DFT results

Ti3Ru (P4/mmm), Hf substituting for Ti (14-fold site), 1 in 24
functional: DFT-PBEsol
substitution energy: 0.13 eV

La8Ge5As (I-4), neutral La vacancy (site 2 of 2), 28-atom cell, from the pure elements
functional: PET-MAD-S 1.6 (machine-learned potential)
defect formation enthalpy ΔHf: 3.03 eV

La8Al2Ge (C2/m), (001) surface, 6.7 Å film
functional: r2SCAN+SOC
near-Fermi-level density of states (DOS, window half-width ≈ 0.2 eV): 1.086 states/eV per atom

In4AlSb5 (I-4m2), (100) surface, 6.9 Å film
functional: hybrid DFT (HSE06)
E_vac − E_VBM: 4.98 eV